formula, symmetry, system, theory, result, experiment
cubic perovskite lanthanum aluminium oxide, -, -, TASK, onset of the high-absorption region (α ≥ 10/μm) 5.797 eV; optical reflectance for 589 nm light 10.95 %; n(589 nm) 1.989; imaginary part of the refractive index at 589 nm 0.000; n(193 nm) 2.580; imaginary part of the refractive index at 193 nm 0.470, "LaAlO3 (phase not stated): refractive index 4.98 (at 299792 nm, at 1 THz)"
Cd2NaKSb2, No. 164, -, PET-OMAD-S (machine-learned potential), E_f -0.33 eV per atom, -
Ga2Mg2S5, -, "free-standing 2D crystal, bilayer, parallel stacking, S over Ga", r²SCAN+D3(BJ), ionization potential 5.74 eV, -
PbFeNbLi, No. 216, -, SevenNet-0+D3(BJ) (machine-learned potential), incompressibility 161 GPa, -
ZrPtSSe3, Cm, -, r²SCAN+D3(BJ), average electron effective mass 0.50 m₀, -
Sn2In2AuSb, No. 10, 1/1 superlattice, r²SCAN, mean nearest-neighbour (NN) distance of indium for a coordination number of 3 2.954 angstrom; mean nearest-neighbour (NN) distance of tin for a coordination number of 3 2.949 angstrom, -
ErIrSi3, I4mm, -, r²SCAN, density of states within about 0.4 eV of the Fermi energy 0.740 states/eV per atom; spin polarisation in the vicinity of the Fermi level -66.17 %; maximum site-projected spin moment 2.566 μB, -
ZnCdAs4, P2221, 2 + 2 superlattice, optB88-vdW, atomic volume 24.6 Å³/atom, -